Computed values

crystal	symmetry	system	functional	remark	result
Ga4BAs3Sb2	Cm, monoclinic	-	optB88-vdW	-	computed Eg 0.31 eV
C24H10F24N10Rh2	P-1	-	DFT-LDA	-	computed Eg 2.26 eV
Zr-Nb-Mn compound Zr2NbMn2	Immm, orthorhombic	-	BEEF-vdW	-	computed Eg 0.00 eV
ordered Hf0.5Zr0.5	P-6m2, hexagonal	-	r2SCAN meta-GGA	-	mean atomic volume 22.9 A^3/atom
La8P3NS3	R-3m	+2% biaxial strain in the (10-10) plane	DFT (PBEsol)	-	DOS near EF (about ±0.4 eV) 0.610 states/eV per atom; E_strain 7.529 meV/atom; average in-plane normal stress (+ tensile, − compressive) 2.256 GPa
BaLa2SnO6	R-3	-	r2SCAN meta-GGA	-	hole effective mass mh* harmonically averaged over directions 1.143 m₀
tungsten aluminum oxide (WAlO4)	C2/m, monoclinic	-1.2% (001) biaxial strain	DFT (PBEsol)	-	computed direct gap Eg,dir 1.079 eV
CaIrO3-type dimanganese trioxide	-	-	AM05	-	magnetization M 1.54 μB per atom
Cs2UO4 (cesium monouranate)	I4/mmm, tetragonal	under biaxial strain of +2.25% in the (001) plane, other dimensions fixed	DFT (PBEsol)	-	E_strain 9.809 meV/atom; average in-plane normal stress (+ tensile, − compressive) 3.246 GPa
cadmium nickel bromide (CdNi2Br6)	P-31m, trigonal	-	r²SCAN+rVV10	-	bulk elastic modulus 26 GPa
copper hafnium fluoride (CuHfF6)	R-3m, rhombohedral	constrained to the MnHfF6 lattice	DFT (PBEsol)	-	DOS near EF (about ±0.2 eV) 0.899 states/eV per atom
Mg4Ga2N	I41/amd	-	DFT (PBEsol)	-	DOS near EF (about ±0.4 eV) 0.161 states/eV per atom
titanium molybdenum nitride (TiMoN2)	P4/mmm, tetragonal	-	MACE-MPA-0 (machine-learned potential)	-	mean atomic volume 9.8 A^3/atom
ordered Zr0.75Hf0.25O2	Pmm2, orthorhombic	-	r2SCAN meta-GGA	-	ΔHf -3.80 eV per atom
Zr3Pd2NiAl3	P-62m	-1% uniaxial strain along [11-20]	SevenNet-0 (machine-learned potential)	-	E_strain 0.116 meV/atom; axial stress under uniaxial loading (tensile positive) -0.220 GPa
calcium lanthanum indium sulfide (Ca2LaInS4)	P2/m, monoclinic	+2.4% (001) biaxial strain	r2SCAN meta-GGA	-	computed Eg 0.20 eV
SnPt2S3Se3	P3m1, trigonal	-	r²SCAN+D3(BJ)	-	D_calc 7.295 g/cc; avg. NN distance rNN 2.509 Å; cell length a 3.664 Å; c 16.49 Å; mean distance d_avg of the 6 nearest atoms from the Sn site 2.667 Å
scandium indium sulfide (ScInS2)	P6_3/mmc, hexagonal	-1% (10-10) biaxial strain	r²SCAN+rVV10+SOC	-	computed direct gap Eg,dir 1.402 eV
Nb-Fe compound Nb8Fe	Fmmm, orthorhombic	external pressure of 8 GPa	r²SCAN+rVV10	-	mean atomic volume 16.3 A^3/atom
B2 VRu	Pm-3m, cubic	external pressure of 12 GPa	SCAN	-	DOS near EF (about ±0.2 eV) 1.412 states/eV per atom; ⟨vF⟩ 3.532 10⁵ m/s
Ga2SiGeO6	P31m, trigonal	-	DFT (PBEsol)	-	mean atomic volume 12.1 A^3/atom
cesium telluride (Cs2Te5)	C2/m, monoclinic	-	HSE06 hybrid DFT	-	mean atomic volume 43.8 A^3/atom
Mn-Pt-Cu-Ag compound Mn4Pt2CuAg	C222, orthorhombic	under biaxial strain of +3% in the (001) plane, other dimensions fixed	HISS	-	DOS near EF (about ±0.2 eV) 0.287 states/eV per atom; spin polarisation near the Fermi level -1.56 %; maximum site-projected spin moment 4.490 μB
Si2C3	C2/m, monoclinic	-	GLLB-SC	-	electron effective mass m* 0.59 m₀
rubidium lithium gallium fluoride (Rb2LiGaF6)	Fm-3m, cubic	constrained to the K2LiGaF6 lattice	DFT (PBEsol)	-	computed direct gap Eg,dir 6.682 eV
GeSi8C	R3m, rhombohedral	constrained to the SnSi8C lattice	SCAN	doubtful	DOS near EF (about ±0.2 eV) 0.042 states/eV per atom
W4Ru3Ir	Fmm2	-	r2SCAN meta-GGA	-	DOS near EF (about ±0.2 eV) 0.924 states/eV per atom
Cd2Zn2Se3Te	C2, monoclinic	-1% (001) biaxial strain	DFT (PBEsol)	-	mean atomic volume 26.2 A^3/atom
V3WSi2C6	P3m1, trigonal	-	MACE-MPA-0 (machine-learned potential)	without LO-TO splitting	top zone-centre optical mode 671 cm^-1
calcium indium arsenide (CaIn2As)	P4/mmm, tetragonal	-	HSE06 hybrid DFT	-	computed Eg 0.00 eV
Y-Lu-In-Al compound YLuIn2Al4	P4/mmm, tetragonal	-	DFT (PBEsol)	-	D_calc 6.248 g/cc; avg. NN distance rNN 3.025 Å; cell length a 4.336 Å; c 8.501 Å; mean distance d_avg of the 12 nearest atoms from the Lu site 3.031 Å
In4AlNSb4	R3m, rhombohedral	-	HSE06 hybrid DFT	-	mean atomic volume 30.0 A^3/atom